- interstitial Cl near the interface of amorphous HfO2 on amorphous In3GaZn2O8, 0.3 Å into the amorphous In3GaZn2O8 from interface 2, bonded to 1 O + 1 Zn at charge +1, bonded to 2 Hf + 1 Zn at charge -1: hybrid DFT (HSE06) (remark: one site in one model; this method missed its lab check) Fermi contact coupling of 17O at the atom carrying the most spin, charge state 0 -55.4 MHz
- oxygen interstitial near the heterointerface of an amorphous Al$_{2}$O$_{3}$ film on amorphous InGaZnO$_{4}$, site 3.0 Å into a-InGaZnO$_{4}$ as measured from interface 2, bonding partners 1 In + 1 O + 1 Zn and 1 Al + 2 In + 1 Zn in charge states 0 and -2, respectively: hybrid DFT (HSE06) (remark: one site in one model; its depth differs with its charge; this method missed its lab check) Fermi contact coupling of 17O at the atom carrying the most spin, charge state -1 -41.1 MHz
- interstitial O defect in the near-interface region of an amorphous Al$_{2}$O$_{3}$/monolayer MoS$_{2}$ stack, 2.1 Å into amorphous Al$_{2}$O$_{3}$ from interface 1, bonded to 1 Al + 1 O at charge +2 and to 2 Al + 1 H at charge -2: HSE06+D3(BJ) (remark: one site in one model; the defect moves or rebonds away from this site; this method missed its lab check) Fermi contact coupling of 17O at the atom carrying the most spin, charge state -1 -51.0 MHz
- copper on the indium site with added hydrogen near the interface of a-HfO$_{2}$ on a-In$_{2}$O$_{3}$, 3.2 Å into the a-In$_{2}$O$_{3}$ from interface 1: hybrid DFT (HSE06) (remark: one site in one model; this method missed its lab check) Fermi contact coupling of 17O at the atom carrying the most spin, charge state +4 -53.3 MHz
- interstitial O at the interface between SiO$_{2}$ and Si$_{0.5}$Ge$_{0.5}$(001) strained to the Si lattice, depth of 2.4 Å in amorphous SiO$_{2}$ from interface 1, 2 Si neighbor(s) in charge state 0, 2 Si neighbor(s) in charge state -2: hybrid DFT (HSE06) (remark: one site in one model; the defect moves or rebonds away from this site; its depth differs with its charge; this method missed its lab check) Fermi contact coupling of 17O at the atom carrying the most spin, charge state -1 -42.5 MHz
- interstitial F near the interface of amorphous Al2O3 on amorphous InGaZn4O7, 3.7 Å into the amorphous Al2O3 from interface 1, bonded to 1 Al at charge +1, bonded to 2 Al at charge -1: hybrid DFT (HSE06) (remark: one site in one model; this method missed its lab check) Fermi contact coupling of 17O at the atom carrying the most spin, charge state 0 -54.8 MHz
- substitutional Se on the site of a threefold N with three Ga neighbours, near an interface of SiO$_{2}$ on polar Al$_{0.25}$Ga$_{0.75}$N, at a depth of 1.1 Å in Al$_{0.25}$Ga$_{0.75}$N, measured from interface 2 between its N face (000$\bar{1}$) and SiO$_{2}$: hybrid DFT (HSE06) (remark: one site in one model; the defect moves or rebonds away from this site; this method missed its lab check) Fermi contact coupling of 17O at the atom carrying the most spin, charge state +1 -91.9 MHz
- oxygen interstitial (O_i) in the vicinity of the Si(001)–SiO$_{2}$ interface (structural model 3), depth of 2.4 Å in amorphous SiO$_{2}$ from interface 1, 2 Si neighbor(s) in charge state 0, 2 Si neighbor(s) in charge state -2: hybrid DFT (HSE06) (remark: one site in one model; the defect moves or rebonds away from this site; its depth differs with its charge; this method missed its lab check) Fermi contact coupling of 17O at the atom carrying the most spin, charge state -1 -42.5 MHz
- oxygen interstitial near the heterointerface of an amorphous SiO$_{2}$ film on amorphous InGaZnO$_{4}$, 1.8 Å into the amorphous InGaZnO4 from interface 1, bonded to 1 In + 1 Si + 1 Zn at charge +2, bonded to 1 In + 1 Si + 1 Zn at charge -2: hybrid DFT (HSE06) (remark: one site in one model; the defect moves or rebonds away from this site; its depth differs with its charge; this method missed its lab check) Fermi contact coupling of 17O at the atom carrying the most spin, charge state +2 -43.2 MHz